Crystal; Case; Method; R(Al-H) in the transition-state geometry, new bond [Å]; d(C–H) at the TS (bond cleaved) [Å]; d(Al–O) at the TS (bond cleaved) [Å]; Lower limit of the transition-state imaginary frequency [cm^-1]
hydroxylated (0001) surface of α-Al2O3 with a bridging OH density of 15.3 nm⁻²; "reaction O-AlMe(OiPr)* → O-AlHMe* + Me2C=O (β-hydride elimination; following O-H* + AlMe2(OiPr) → O-AlMe(OiPr)* + CH4; the grafted Al is bonded to one O and one OH of the surface), surface cell area 1.37 nm²"; r2SCAN+rVV10; 1.71; 2.05; 2.30; 278